Computed values

- V₆Mo₃ZnRu₂ [Immm, no. 71]: PBEsol Debye characteristic temperature from elastic data 472.8 K
- NaGeP [R3m]: PBEsol Debye characteristic temperature from elastic data 344.6 K
- Ca₄PSbO [I4mm, no. 107]: PBEsol Debye characteristic temperature from elastic data 390.2 K
- K₂TlPO₄ [Imm2, no. 44]: PBEsol Debye characteristic temperature from elastic data 239.9 K
- K3SbS2Se2 [Fmm2]: PET-OMAD-S+D3(BJ) (machine-learned potential) Debye characteristic temperature from elastic data 147.5 K
- Ga3BP3Bi [Amm2]: PBEsol Debye characteristic temperature from elastic data 375.1 K
- GaAlNP [R3m, no. 160]: HSE06 Debye characteristic temperature from elastic data 561.4 K
- CaMgSe₂ [R3̄m, no. 166]: PBEsol Debye characteristic temperature from elastic data 347.2 K